{"formula": "Ag3Ni(PO4)2", "sg": "C2/m", "xc": "r2SCAN+U", "slope of ln(magnetic moment) vs. ln(volume)": 0.08, "bulk modulus under hydrostatic loading [GPa]": 115}
{"formula": "Ni8Ir2Zn", "sg": "C2/m", "xc": "DFT-r2SCAN", "slope of ln(magnetic moment) vs. ln(volume)": 1.42, "bulk modulus under hydrostatic loading [GPa]": 225}
{"formula": "Fe7Co", "sg": "Immm", "xc": "DFT-r2SCAN", "slope of ln(magnetic moment) vs. ln(volume)": 0.51, "bulk modulus under hydrostatic loading [GPa]": 185}
{"formula": "Sc5TiCu4", "sg": "P4/mmm", "xc": "DFT-r2SCAN", "slope of ln(magnetic moment) vs. ln(volume)": 1.55, "bulk modulus under hydrostatic loading [GPa]": 87.2}
{"formula": "MnAgZn4", "sg": "P4/mmm", "xc": "DFT-r2SCAN", "slope of ln(magnetic moment) vs. ln(volume)": 0.57, "bulk modulus under hydrostatic loading [GPa]": 98.4}
{"formula": "MnPd9Cu2", "sg": "P4/mmm", "xc": "DFT-r2SCAN", "slope of ln(magnetic moment) vs. ln(volume)": 1.43, "bulk modulus under hydrostatic loading [GPa]": 172}
{"formula": "Ca8In2Ge", "sg": "C2/m", "xc": "DFT-r2SCAN", "slope of ln(magnetic moment) vs. ln(volume)": 0.85, "bulk modulus under hydrostatic loading [GPa]": 27.3}
{"formula": "CrPt9Al2", "sg": "P4/mmm", "xc": "DFT-r2SCAN", "slope of ln(magnetic moment) vs. ln(volume)": 0.86, "bulk modulus under hydrostatic loading [GPa]": 243}